DFT results

formula	space group	system	method	calculated band gap E_g [eV]	experiment
orthorhombic OsC2 (osmium carbide)	Pmmn	-	r2SCAN	0.00	-
tetragonal Ta-Ru-Ag compound Ta2RuAg	I4/mmm	-	PBEsol	0.00	-
hcp Mg	P63/mmc	at 1 GPa	LAK	0.00	Mg (hex, P63/mmc) at ambient pressure: band gap 0 eV (a metal, no gap)
tetragonal ordered Ti0.5Zr0.5C	I41/amd	in the unit cell of HfZrC2	PBEsol	0.00	-
tetragonal hafnium silicon selenide (HfSiSe)	P4/nmm	in the unit cell of HfSiS	HSE06	0.00	-
ZrNb2CN2	I4/mmm	-	r2SCAN	0.00	-
zinc blende ZnO	-	-	HSE06	2.38	band gap 3.27 eV (zinc blende)
cubic lithium iodide (LiI)	Fm-3m	-	PBEsol	4.31	band gap 6.1 eV (rock salt, mostly low-temperature values)